Simulation summary

Within r²SCAN+rVV10, MoTiW2Se8 (space group Pmm2) (shear strain of +0.75% between the [010] and [100] directions) is found to have a calculated Eg of 0.00 eV.

PtIr (space group R-3m) was studied in r2SCAN meta-GGA, where its volume per atom equals 14.8 A^3/atom.